Simulation summary

compound, space group, method, density of states within about 0.4 eV of the Fermi level [states/eV per atom]
ZrPbTe₄, Cmc2₁, vdW-DF-C09, 0.194